Ac2GeTe [R-3m, rhombohedral]; r²SCAN+rVV10; V_zz at the Ac nucleus 2.49 ×10²¹ V/m²; η_Q(Ac) 0.00; V_zz at the Ge nucleus 1.54 ×10²¹ V/m²; η_Q(Ge) 0.00; Ge quadrupolar coupling constant C_Q (absolute value) 7.28 MHz; highest pure quadrupole resonance frequency of germanium 1.21 MHz